Calculated properties

crystal  system  theory  remark  Cd 3d core-level shift relative to the perfect crystal [eV]
cadmium telluride  V_Cd-V_Cd pair, charge -2, atom: Cd with 3 Te at 2.76 to 2.79 Å, 5.1 Å from the defect  HSE06 ΔSCF on r2SCAN geometries  such values missed their lab check, which had only other elements  0.20